| crystal | symmetry | method | formation energy from the elements [eV per atom] | observed |
|---|---|---|---|---|
| IrTaNbO7 | P21/c | r2SCAN+rVV10 | -2.40 | - |
| Ir3Cu5 | No. 123 | r2SCAN meta-GGA | 0.03 | - |
| rutile-type VF2 | - | r2SCAN+U | -3.00 | - |
| NbGe | P213 | r2SCAN meta-GGA | -0.39 | - |
| KBaNbMoO6 | No. 70 | r2SCAN meta-GGA | -2.72 | - |
| RbBeSb | No. 62 | r2SCAN meta-GGA | -0.36 | - |
| GaGeTe | R-3m | r2SCAN+D4 | -0.28 | - |
| Pd2InF7 | No. 18 | r2SCAN meta-GGA | -1.96 | - |
| Cs3PdPb4 | No. 59 | r2SCAN meta-GGA | -0.33 | - |
| Sr4CoFeGa2As2O6 | No. 115 | r2SCAN meta-GGA | -2.05 | - |
| chalcopyrite ZnGeP2 | - | r2SCAN+rVV10 | -0.28 | formation enthalpy -96.7 kJ/mol |
| Nb3Pd4C3 | No. 11 | r2SCAN meta-GGA | -0.23 | - |
| AgFeO(SeO3) | No. 61 | r2SCAN+U+rVV10 | -1.02 | - |
| Mn2GeSe5 | P-1 | r2SCAN+rVV10 | -0.53 | - |
| ordered Zr0.75Ti0.25B2 | No. 191 | r2SCAN meta-GGA | -1.06 | - |
| AlTaWO7 | P21/c | r2SCAN+rVV10 | -2.85 | - |
| GeSe3 | No. 64 | r2SCAN+rVV10 | -0.16 | - |
| BaWF8 | No. 129 | r2SCAN meta-GGA | -3.32 | - |
| HgCd2O3 | No. 166 | r2SCAN meta-GGA | -0.98 | - |
| Mn2Si5N8 | No. 4 | r2SCAN meta-GGA | -1.02 | - |
| ordered In0.2Al0.8As | No. 5 | r2SCAN+rVV10 | -0.56 | - |
| TbTiTaN4 | P21/c | r2SCAN meta-GGA | -1.65 | - |
| MgAg4Bi2 | No. 147 | r2SCAN+rVV10 | -0.02 | - |
| chalcopyrite InAlAs2 | I-42d | r2SCAN+rVV10 | -0.48 | - |